Computed values

near-interface Al_Ga in an a-Al2O3/a-InGaZnO4 stack (2.2 Å into the amorphous InGaZnO4 from interface 1, at a site bonded to 5 O) was studied in HSE06 (remark: one site in one model), where its total spin moment in charge state +1 equals 1 Bohr magnetons, its nearest-neighbour distance of the Al atom (Al–O), q = +1 equals 1.769 Å, its intrinsic atomic orbital (IAO) partial charge of Al in charge state +1 equals 1.18 e and its largest atomic Hirshfeld spin population, on O, charge state +1 equals 0.50 Bohr magnetons.
a near-interface V_Si in the HfO2/SiO2/Si(001) gate stack (4.4 Å into the Si from interface 1, the upper (001) face of Si against SiO2, at a site bonded to 4 Si) was studied in HSE06 (remark: one site in one model), where its total spin moment in charge state -1 equals 1 Bohr magnetons, its closest Si–Si distance across the vacancy at charge -1 equals 2.72 Å and its largest atomic Hirshfeld spin population, on Si, charge state -1 equals 0.48 Bohr magnetons.
an extra carbon atom in an interstitial position near the SiO2/SiC(1-100) boundary (4H polytype) (6.2 Å into the 4H-SiC from interface 2, bonded to 1 C + 2 Si at charge +2, bonded to 4 Si at charge -2) was studied in HSE06 (remark: one site in one model; its depth differs with its charge), where its total spin moment in charge state -1 equals 1 Bohr magnetons, its nearest-neighbour distance of the C atom (C–C), q = -1 equals 1.434 Å, its intrinsic atomic orbital (IAO) partial charge of C in charge state -1 equals -0.80 e and its largest atomic Hirshfeld spin population, on C, charge state -1 equals 0.29 Bohr magnetons.
Within HSE06, a Ga dangling bond (backed by three N) with added O near the interface of SiO2 on the polar faces of Al0.25Ga0.75N (0.6 Å into the Al0.25Ga0.75N from interface 1, the metal face, (0001), of Al0.25Ga0.75N against SiO2) (remark: one site in one model; the passivant doesn't stay bonded at the defect; the defect moves or rebonds away from this site) is found to have a total spin moment in charge state +1 of 0.00 Bohr magnetons, a nearest-neighbour distance of the O atom (O–N), q = +1 of 1.479 Å and an intrinsic atomic orbital (IAO) partial charge of O in charge state +1 of -0.56 e.